First-principles data

Si5CGe4 (R3m), -3% uniaxial strain along [0001], other dimensions held by r²SCAN+SOC -> DOS within ~0.2 eV of E_F 0.051 states/eV per atom
trigonal GeSiCSn (P3m1), external pressure of 5 GPa by r²SCAN -> DOS within ~0.2 eV of E_F 0.031 states/eV per atom